Calculated properties

When La<sub>2</sub>Zn<sub>3</sub>Ga (Fmmm) is calculated with DFT-r2SCAN, the bare intraband plasma frequency ħω_p is 2.62 eV, the smallest principal value of unscreened ħω_p is 2.37 eV, the lowest-energy plasmon is 12.32 eV, the plasmonic figure of merit −ε′/ε″ at 633 nm is 0.18, the percentage of solar radiation absorbed by an opaque slab is 43 % and the T<sub>vis</sub> of a 10 nm film is 29 %.
We ran r2SCAN+rVV10 on C26H19N3O6 (C2) and found that its m<sub>h</sub>* (∥ c) is 0.99 mₑ and its b-axis hole effective mass is 19 mₑ.
When NbCoRhPt (Pmmm) is calculated with DFT-r2SCAN, the largest local spin moment inside an integration sphere is 1.65 μB.
We ran DFT-r2SCAN on TiNb (P2<sub>1</sub>/m) and found that its nearest-neighbour Ti–Nb distance is 2.78 Å and its nearest-neighbour Nb–Nb distance is 2.80 Å.
When ScZr<sub>2</sub>Zn (Cm) is calculated with DFT-r2SCAN, the magnitude of the Zn quadrupole coupling constant is 7.44 MHz and the highest pure quadrupole resonance frequency of zinc is 2.15 MHz.
We ran DFT-r2SCAN on MnGaPa2O8 (C2/m) and found that its average electron effective mass is 2.40 mₑ.
When HfB<sub>12</sub> (Fm-3m) is calculated with DFT-r2SCAN, the DOS at E<sub>F</sub> is 0.095 per eV per atom.
We ran DFT-r2SCAN on La<sub>2</sub>GeN (Cmcm) and found that its absorption cross section per particle volume (C<sub>abs</sub>/V) for a small sphere immersed in water, 400 to 700 nm is 14 μm²/μm³ and its absorption cross section per particle volume (C<sub>abs</sub>/V) for a small sphere immersed in water, 700 to 1350 nm is 7.4 μm²/μm³.
We ran r2SCAN+rVV10 on Ra<sub>2</sub>PaP<sub>3</sub> (C2/m) and found that its E<sub>hull</sub> is 0.0 meV atom⁻¹, its cohesive energy E<sub>c</sub> is 4.70 eV per atom, its mass density is 6.84 g/cm3 and its formation enthalpy with spin-orbit coupling is -1.238 eV per atom.
We ran DFT-r2SCAN on SrY<sub>4</sub>Rh<sub>5</sub> (P4/mmm) and found that its ρλ along the worst axis is 19.4 ×10⁻¹⁶ Ω m².
When RaAgF4 (I4/mcm) is calculated with DFT-r2SCAN, the volume per atom is 18.9 Å³ per atom.
We ran DFT-r2SCAN on ZrAgAl (Pnma) and found that its ΔH<sub>f</sub> is -0.31 eV per atom.